First-principles data

aqueous-phase reaction [Ru(C₂H₇NO)(H₂O)₄]²⁺ + C₂H₇NO → [Ru(C₂H₇NO)₂(H₂O)₂]²⁺ + 2 H₂O, ligand, in any protonation state: ethanolamine | ωB97M-V/SMD//B3LYP-D4 with 12 explicit outer waters (remark: this method missed its lab check; the method's mean absolute error on like measurements is 2.5 log units) | log10 of the complex formation constant at 25 °C 10.0 | standard reaction Gibbs energy at 25 °C -57.3 kJ/mol
reaction [Bi(NO₃)(H₂O)₇]²⁺ + NO₃⁻ ⇌ [Bi(NO₃)₂(H₂O)₄]⁺ + 3 H₂O in aqueous solution, ligand, in any protonation state: nitrate | r²SCAN-D4/SMD//B3LYP-D4 with no outer waters (remark: the same calculation in ωB97M-V/SMD missed its lab check; the method's mean absolute error on like measurements is 10.1 log units) | log10 of the complex formation constant at 25 °C 2.7
displacement of 2 H₂O from [Pb(H₂O)₆]²⁺(aq) by HPO₄²⁻(aq) to form [Pb(HPO₄)(H₂O)₄](aq), ligand, in any protonation state: phosphate | ωB97M-V/SMD//B3LYP-D4 with no outer waters (remark: this method missed its lab check; the method's mean absolute error on like measurements is 9.3 log units) | log10 of the complex formation constant at 25 °C 13.3 | standard reaction Gibbs energy at 25 °C -76.0 kJ/mol
solution-phase equilibrium C₂H₃O₂⁻ + [Co(C₂H₃O₂)(H₂O)₅]²⁺ ⇌ [Co(C₂H₃O₂)₂(H₂O)₄]⁺ + H₂O (solvent: water), ligand, in any protonation state: acetate | LC-ωPBE-D3(BJ)/SMD//B3LYP-D4 with no outer waters (remark: the same calculation in ωB97M-V/SMD missed its lab check; the method's mean absolute error on like measurements is 10.4 log units) | log10 of the complex formation constant at 25 °C 13.8
formation of [Au(C₃H₃N₂)₂]⁻ from [Au(C₃H₄N₂)(OH)] and C₃H₃N₂⁻ in aqueous solution with release of H₂O, ligand, in any protonation state: imidazole | r²SCAN-D4/SMD//B3LYP-D4 with 12 explicit outer waters (remark: the same calculation in ωB97M-V/SMD missed its lab check; the method's mean absolute error on like measurements is 2.9 log units) | log10 of the complex formation constant at 25 °C 9.7
aqueous complexation reaction [Rh(H₂O)₆]³⁺ + SO₄²⁻ = [Rh(SO₄)(H₂O)₅]⁺ + H₂O, ligand, in any protonation state: sulfate | PBE0-D3(BJ)/SMD//B3LYP-D4 with 12 explicit outer waters (remark: the same calculation in ωB97M-V/SMD missed its lab check; the method's mean absolute error on like measurements is 3.3 log units) | log10 of the complex formation constant at 25 °C 8.5
aqueous complexation reaction [Pt(C₃H₄N₂)(H₂O)₃]2+ + C₃H₄N₂ = [Pt(C₃H₄N₂)₂(H₂O)₂]2+ + H₂O, ligand, in any protonation state: pyrazole | ωB97M-V/SMD//B3LYP-D4 with 12 explicit outer waters plus a DLPNO-CCSD(T) correction found without them (remark: the same calculation in ωB97M-V/SMD missed its lab check; the method's mean absolute error on like measurements is 2.3 log units) | log10 of the complex formation constant at 25 °C 13.1
aqueous-phase complex formation equilibrium [Ti(H₂O)₆]³⁺ + H₃SiO₄⁻ ⇄ [Ti(H₃SiO₄)(H₂O)₅]²⁺ + H₂O, ligand, in any protonation state: silicate | LC-ωPBE-D3(BJ)/SMD//B3LYP-D4 with no outer waters (remark: the same calculation in ωB97M-V/SMD missed its lab check; the method's mean absolute error on like measurements is 10.4 log units) | log10 of the complex formation constant at 25 °C 23.0
the aqueous equilibrium [Ir(H2O)6]³⁺ + C2H3N3 ⇌ [Ir(C2H3N3)(H2O)5]³⁺ + H2O, ligand, in any protonation state: 1,2,4-triazole | ωB97M-V/SMD//B3LYP-D4 with 12 explicit outer waters (remark: this method missed its lab check; the method's mean absolute error on like measurements is 2.5 log units) | log10 of the complex formation constant at 25 °C 11.2 | standard reaction Gibbs energy at 25 °C -63.9 kJ/mol
the aqueous equilibrium [Hg(NO3)(H2O)5]⁺ + NO3⁻ ⇌ [Hg(NO3)2(H2O)4] + H2O, ligand, in any protonation state: nitrate | PBE0-D3(BJ)/SMD//B3LYP-D4 with 12 explicit outer waters (remark: the same calculation in ωB97M-V/SMD missed its lab check; the method's mean absolute error on like measurements is 3.3 log units) | log10 of the complex formation constant at 25 °C -0.1
aqueous ligand substitution [Ga(C₂H₈N₂)₂(H₂O)₂]³⁺ + C₂H₈N₂ → [Ga(C₂H₈N₂)₃]³⁺ + 2 H₂O, ligand, in any protonation state: ethylenediamine | LC-ωPBE-D3(BJ)/SMD//B3LYP-D4 with no outer waters (remark: the same calculation in ωB97M-V/SMD missed its lab check; the method's mean absolute error on like measurements is 10.4 log units) | log10 of the complex formation constant at 25 °C 17.0
aqueous equilibrium [Pb(SO4)(H2O)3] + SO4²⁻ ⇌ [Pb(SO4)2(H2O)3]²⁻, ligand, in any protonation state: sulfate | r²SCAN-D4/SMD//B3LYP-D4 with no outer waters (remark: the same calculation in ωB97M-V/SMD missed its lab check; the method's mean absolute error on like measurements is 10.1 log units) | log10 of the complex formation constant at 25 °C 6.1
reaction [Ga(C₅H₇O₂)(H₂O)₄]²⁺ + C₅H₇O₂⁻ ⇌ [Ga(C₅H₇O₂)₂(H₂O)₂]⁺ + 2 H₂O in aqueous solution, ligand, in any protonation state: acetylacetonate | LC-ωPBE-D3(BJ)/SMD//B3LYP-D4 with no outer waters (remark: the same calculation in ωB97M-V/SMD missed its lab check; the method's mean absolute error on like measurements is 10.4 log units) | log10 of the complex formation constant at 25 °C 21.1
formation of [Ag(C₂H₃O₂)₂(H₂O)]⁻ from [Ag(C₂H₃O₂)(H₂O)₂] and C₂H₃O₂⁻ in aqueous solution with release of H₂O, ligand, in any protonation state: acetate | PBE0-D3(BJ)/SMD//B3LYP-D4 with 12 explicit outer waters (remark: the same calculation in ωB97M-V/SMD missed its lab check; the method's mean absolute error on like measurements is 3.3 log units) | log10 of the complex formation constant at 25 °C -0.4
formation of [Pb(C₆H₄O₂)₂]²⁻ from [Pb(C₆H₄O₂)(H₂O)₂] and C₆H₄O₂²⁻ with release of 2 H₂O in aqueous solution, ligand, in any protonation state: catecholate | PBE0-D3(BJ)/SMD//B3LYP-D4 with no outer waters (remark: the same calculation in ωB97M-V/SMD missed its lab check; the method's mean absolute error on like measurements is 10.0 log units) | log10 of the complex formation constant at 25 °C 13.7
complex-formation step [Pd(NO₃)(H₂O)₃]⁺ + NO₃⁻ → [Pd(NO₃)₂(H₂O)₂] + H₂O in aqueous medium, ligand, in any protonation state: nitrate | ωB97M-V/SMD//B3LYP-D4 with 12 explicit outer waters plus a DLPNO-CCSD(T) correction found without them (remark: the same calculation in ωB97M-V/SMD missed its lab check; the method's mean absolute error on like measurements is 2.3 log units) | log10 of the complex formation constant at 25 °C 2.8
aqueous ligand substitution [Ru(H₂O)₆]³⁺ + C₆H₁₈N₄ → [Ru(C₆H₁₈N₄)(H₂O)₂]³⁺ + 4 H₂O, ligand, in any protonation state: triethylenetetramine | ωB97M-V/SMD//B3LYP-D4 with 12 explicit outer waters (remark: this method missed its lab check; the method's mean absolute error on like measurements is 2.5 log units) | log10 of the complex formation constant at 25 °C 38.8 | standard reaction Gibbs energy at 25 °C -221.5 kJ/mol
the aqueous equilibrium [Ag(C2H8N2)(H2O)2]⁺ + C2H8N2 ⇌ [Ag(C2H8N2)2]⁺ + 2 H2O, ligand, in any protonation state: ethylenediamine | ωB97M-V/SMD//B3LYP-D4 with no outer waters (remark: this method missed its lab check; the method's mean absolute error on like measurements is 9.3 log units) | log10 of the complex formation constant at 25 °C 6.8 | standard reaction Gibbs energy at 25 °C -38.9 kJ/mol
displacement of 2 H₂O from [Ba(H₂O)₉]²⁺(aq) by C₂H₆O₇P₂²⁻(aq) to form [Ba(C₂H₆O₇P₂)(H₂O)₇](aq), ligand, in any protonation state: 1-hydroxyethane-1,1-diphosphonate | PBE0-D3(BJ)/SMD//B3LYP-D4 with 12 explicit outer waters (remark: the same calculation in ωB97M-V/SMD missed its lab check; the method's mean absolute error on like measurements is 3.3 log units) | log10 of the complex formation constant at 25 °C 3.8
the aqueous equilibrium [Zn(H2O)6]²⁺ + C6H8N3O2⁻ ⇌ [Zn(C6H8N3O2)(H2O)3]⁺ + 3 H2O, ligand, in any protonation state: L-histidinate | PBE0-D3(BJ)/SMD//B3LYP-D4 with no outer waters (remark: the same calculation in ωB97M-V/SMD missed its lab check; the method's mean absolute error on like measurements is 10.0 log units) | log10 of the complex formation constant at 25 °C 18.9
solution-phase equilibrium C₂H₃O₂⁻ + [VO(H₂O)₅]²⁺ ⇌ [VO(C₂H₃O₂)(H₂O)₄]⁺ + H₂O (solvent: water), ligand, in any protonation state: acetate | r²SCAN-D4/SMD//B3LYP-D4 with no outer waters (remark: the same calculation in ωB97M-V/SMD missed its lab check; the method's mean absolute error on like measurements is 10.1 log units) | log10 of the complex formation constant at 25 °C 14.0
complex-formation step [Fe(C₂H₃O₂)(H₂O)₅]⁺ + C₂H₃O₂⁻ → [Fe(C₂H₃O₂)₂(H₂O)₄] + H₂O in aqueous medium, ligand, in any protonation state: acetate | r²SCAN-D4/SMD//B3LYP-D4 with no outer waters (remark: the same calculation in ωB97M-V/SMD missed its lab check; the method's mean absolute error on like measurements is 10.1 log units) | log10 of the complex formation constant at 25 °C 6.4
the aqueous equilibrium [Co(H2O)6]²⁺ + C6H6NO6³⁻ ⇌ [Co(C6H6NO6)(H2O)2]⁻ + 4 H2O, ligand, in any protonation state: nitrilotriacetate | ωB97M-V/SMD//B3LYP-D4 with 12 explicit outer waters (remark: this method missed its lab check; the method's mean absolute error on like measurements is 2.5 log units) | log10 of the complex formation constant at 25 °C 17.0 | standard reaction Gibbs energy at 25 °C -96.8 kJ/mol
the aqueous equilibrium [Cd(C3H4N2)(H2O)5]²⁺ + C3H4N2 ⇌ [Cd(C3H4N2)2(H2O)4]²⁺ + H2O, ligand, in any protonation state: imidazole | r²SCAN-D4/SMD//B3LYP-D4 with 12 explicit outer waters (remark: the same calculation in ωB97M-V/SMD missed its lab check; the method's mean absolute error on like measurements is 2.9 log units) | log10 of the complex formation constant at 25 °C 0.2